{"formula": "F-terminated wurtzite ZnO(10-10) with 11.9 F/nm²", "case": "top Zn atom (originally bonded to 4 F and 1 O) carrying 1 NH2 (the surface has 1 F fewer), 1.34 nm² cell", "xc": "r2SCAN+rVV10", "remark": "the surface is metastable, as it has a lower form", "net Bader charge on the Zn atom [e]": 1.35, "total Bader charge on the ligands [e]": -0.45, "outward displacement of the Zn atom [Å]": 0.08, "shortest Zn–surface bond length [Å]": 1.97, "no. of Zn-surface bonds left": 3}